Computed values

Q: What does HISS give for C20H16 (space group P-1) (pressurized to 4.5 GPa)?
A: The computed VBM–CBM gap is 3.8 eV.

Task: estimate the r²SCAN result for Cd3Be2Se4Te (space group R3m) (uniaxial strain ∥ [0001]: +3%).
Answer: mean atomic volume 25 Å³ per atom

Task: estimate the r²SCAN result for Zn2TaN3 (space group C2/m).
Answer: mean bond length between the Zn site and its 6 nearest neighbours 2.233 angstrom

Q: What does GGA-PBEsol give for Ga4SiC4 (space group P63mc) (+0.75% biaxial strain in the (0001) plane)?
A: The computed minimum direct band gap is 1.717 eV.

Task: estimate the mBJ result for Al2Ti2O7 (space group C2/m).
Answer: directionally averaged hole effective mass (harmonic mean) 1.721 m_e

Task: estimate the PET-OMAD-S (machine-learned potential) result for NbRuIrCu (space group Pmmm) (+2.4% biaxial strain in the (001) plane).
Answer: mean atomic volume 14 Å³ per atom

Q: What does MACE-MPA-0 (machine-learned potential) give for Ba4CoAu (space group C2/m)?
A: The lowest zone-center optical phonon frequency (negative if imaginary) is 33.67 1/cm.

Task: estimate the GGA-PBEsol result for SrBaAs (space group I4/mmm).
Answer: formation energy per atom -0.8 eV atom⁻¹